Calculated properties

Crystal & Space group & System & Functional & Atomic volume [Å^3/atom] \\
\hline
Sn₃GeTe₄ & #69 & - & PBEsol & 29.6 \\
InGaBi₂ & #156 & - & MACE-MPA-0 (machine-learned potential) & 35.9 \\
NiPd₂CuSn₄ & #12 & -2.4% axial strain in the [001] direction & HSE06 & 18.9 \\
TaNbCo₃Al₃ & #99 & under biaxial strain of +1% in the (001) plane & PBEsol & 13.7 \\